Calculated properties

* amorphous gallium zinc oxide with an atomic Ga:Zn ratio of 2:1, Ga atom (bonded to 5 O at 1.87 to 2.00 Å), pristine structure from quench run 5: r²SCAN (remark: such values missed their lab check; a learned potential made the glass) quadrupole interaction constant C_Q of the ⁷¹Ga nucleus 17.6 MHz, asymmetry parameter η of the electric field gradient tensor 0.37
* amorphous In-Ga-Zn oxide (In:Ga:Zn = 1:4:1), Ga atom (bonded to 4 O; to 6 O without the defect; 3.99 Å from the defect) at interstitial H (charge -1; as a hydroxyl; nearest metals Ga at 2.5 Å, In at 2.7 Å, In at 2.8 Å, In at 3.2 Å and Ga at 3.2 Å): LAK on r2SCAN geometries (remark: such values missed their lab check; a learned potential made the glass; metals trap two of the electrons, and in HSE06 such forms are almost never as stable as charge +1) quadrupole interaction constant C_Q of the ⁷¹Ga nucleus 25.3 MHz
* amorphous indium gallium oxide with an atomic In:Ga ratio of 1:5, Ga atom (bonded to 4 O; 3.91 Å from the defect) at interstitial H (charge -1; as H on metal; nearest metals Ga at 1.5 Å, Ga at 2.3 Å, Ga at 2.9 Å, Ga at 3.3 Å and In at 3.4 Å): HSE06 on r2SCAN geometries (remark: such values missed their lab check; a learned potential made the glass; usually not the lowest form at this charge; the sign means little, as η is near 1) quadrupole interaction constant C_Q of the ⁷¹Ga nucleus -18.1 MHz
* glassy Ga2O3, Ga atom (bonded to 5 O at 1.84 to 2.25 Å), pristine structure from quench run 5: HSE06 on r2SCAN geometries (remark: such values missed their lab check; a learned potential made the glass) quadrupole interaction constant C_Q of the ⁷¹Ga nucleus -22.3 MHz
* amorphous Ga-Zn oxide (Ga:Zn = 5:1), Ga atom (bonded to 4 O at 1.78 to 1.89 Å), defect-free, quenched sample 6: HSE06 on r2SCAN geometries (remark: such values missed their lab check; a learned potential made the glass) quadrupole interaction constant C_Q of the ⁷¹Ga nucleus -17.7 MHz
* amorphous gallium zinc oxide with an atomic Ga:Zn ratio of 1:1, Ga atom (bonded to 4 O at 1.82 to 1.87 Å), pristine structure from quench run 7: HSE06 on r2SCAN geometries (remark: such values missed their lab check; a learned potential made the glass) quadrupole interaction constant C_Q of the ⁷¹Ga nucleus 9.2 MHz